Computed values

- Sr2SnS3 (C2/c), (100) surface, 12.6 Å film: hybrid DFT (HSE06) IP 3.20 eV
- Ba$_{3}$Fe$_{2}$O$_{5}$Te (P4/mmm), neutral barium self-interstitial, 33-site supercell, all Δμ = 0 relative to the elemental phases: DFT-PBEsol (remark: not the ground state) ΔE$_{f}$ 2.79 eV
- CdHgS$_{2}$(11-20) (P3m1), 6.2 Å slab: hybrid DFT (HSE06) theoretical min. direct gap 2.591 eV
- Mg$_{6}$CdZnO$_{8}$ (C2/m): r2SCAN+rVV10 (remark: doubtful: it includes the strain energy of another functional's geometry) formation energy from the elements -2.59 eV per atom
- Hf$_{4}$C$_{2}$AsS (P-6m2): DFT (r2SCAN) electronic DOS in a window of about ±0.2 eV centered on the Fermi energy 0.330 states/eV per atom
- TiPtAu$_{7}$ (Imm2): EAM (force field) arithmetic mean of the Voigt and Reuss shear moduli 26.29 GPa, Hill Young's modulus E$_{H}$ 74.62 GPa, highest Γ-point phonon frequency of the simulation cell 191.8 cm-1, formation energy referenced to the I4/mmm phases of TiPt$_{8}$ and TiAu$_{8}$ 71.89 meV atom⁻¹, ν$_{H}$ 0.419, isotropic aggregate V$_{P}$ 3.274 km/s
- Sr$_{5}$Ga$_{2}$Bi (Fmmm), silicon incorporated on the gallium sublattice, 1 of 8 replaced: HISS electronic DOS in a window of about ±0.4 eV centered on the Fermi energy 0.635 states/eV per atom
- TaPt (Pmma), neutral missing tantalum atom (site 2 of 2), supercell of 24 atoms, under tantalum-rich conditions: hybrid DFT (HSE06) (remark: doubtful: it includes the strain energy of another functional's geometry) ΔE$_{f}$ 2.67 eV
- Ti$_{4}$C (R-3m): hybrid DFT (HSE06) electronic DOS in a window of about ±0.2 eV centered on the Fermi energy 0.703 states/eV per atom
- Y3Au4Si4 (Immm): MACE-MPA-0 (machine-learned potential) bulk modulus B$_{0}$ 99 GPa
- Mg$_{2}$Rh(1 1 0) (I4/mmm), 8.9 Å slab: DFT (r2SCAN) E$_{surf}$ 1.46 J/m2
- Nb$_{11}$Mo (C2/m), neutral missing niobium atom (site 4 of 5), supercell of 36 atoms: HSE03 electronic DOS in a window of about ±0.4 eV centered on the Fermi energy 1.149 states/eV per atom
- Ta5Ru6Cu (Immm), (001) surface, 6.6 Å film: r2SCAN+D3(BJ)+SOC electronic DOS in a window of about ±0.2 eV centered on the Fermi energy 0.874 states/eV per atom
- YAl (Pm-3m), (110) surface, 12.6 Å film: vdW-DF3-opt1 work function 3.67 eV
- Al$_{8}$PAs$_{5}$Sb$_{2}$ (Pm), neutral aluminum self-interstitial, supercell of 48 atoms: MS-B86bl (remark: doubtful) net spin magnetisation per cell 0.244 Bohr magnetons, largest local spin magnetic moment μ$_{spin}$ 0.008 Bohr magnetons
- FrYPo$_{2}$ (P6$_{3}$/mmc): DFT-PBEsol elastic stiffness c13 17.89 GPa, elastic stiffness c33 51.34 GPa, elastic stiffness c44 17.65 GPa, ν$_{H}$ 0.266
- La$_{2}$Pd$_{4}$InGe$_{3}$ (P-4m2), neutral palladium antisite on the germanium site (4-fold site), supercell of 30 atoms: DFT-PBEsol electronic DOS in a window of about ±0.4 eV centered on the Fermi energy 0.636 states/eV per atom
- Hf$_{3}$Mn$_{2}$Pd(1 1 0) (P4/mmm), 4.5 Å slab: r2SCAN+rVV10 (remark: doubtful: it includes the strain energy of another functional's geometry) E$_{surf}$ 1.95 J/m2
- CdSn2I6 (C2/m), sheet, 1 layer: TASK IP 6.00 eV
- Mo$_{4}$S$_{5}$Se$_{2}$Te (Pm), two-dimensional crystal, thickness of 2 layers: rVV10 cleavage energy E$_{cl}$ 0.48 J/m2
- Co$_{8}$Al(0 0 1) (I4/mmm), 7.0 Å slab: DFT (r2SCAN) E$_{surf}$ 2.37 J/m2
- ScMn2Ga4 (I4/mmm): MACE-MPA-0 (machine-learned potential) lowest zone-center optical phonon frequency (negative if imaginary) 88.07 cm-1
- Sr$_{2}$MgAg (Fm-3m), cadmium incorporated on the magnesium sublattice, 1 of 8 replaced: r2SCAN+SOC energy of substitution -0.77 eV
- InBP$_{2}$(11-20) (P3m1), 3.6 Å slab: PBEsol+D3 IP 5.11 eV
- InBiSe$_{2}$ (R3m): LAK theoretical bandgap 0.78 eV
- La2PdAu3Ge4 (P-4m2): hybrid DFT (HSE06) electronic DOS in a window of about ±0.4 eV centered on the Fermi energy 0.357 states/eV per atom
- Ta$_{3}$Sn (P4/mmm), lead incorporated on the tin sublattice, 1 of 8 replaced: hybrid DFT (HSE06) electronic DOS in a window of about ±0.4 eV centered on the Fermi energy 0.563 states/eV per atom
- Rb$_{3}$Cd$_{2}$Cl$_{7}$ (I4/mmm): DFT-PBEsol average electron effective mass 0.42 m_e
- Ta6SnAu (Pm-3): optB88-vdW theoretical bandgap 0.00 eV
- Ca$_{2}$InBi$_{5}$ (I4/mmm), neutral calcium antisite on the bismuth site (next to 6 Bi, 4 Ca and 2 In), 32-site supercell, all Δμ = 0 relative to the elemental phases: GAM (remark: doubtful: it includes the strain energy of another functional's geometry) ΔE$_{f}$ 0.20 eV
- Hf$_{3}$AuCu$_{2}$Zn$_{3}$ (P31m): r2SCAN+D3(BJ) electronic DOS in a window of about ±0.4 eV centered on the Fermi energy 0.533 states/eV per atom
- InGaTeS (Ima2): MACE-MPA-0 (machine-learned potential) formation energy from the elements -0.42 eV per atom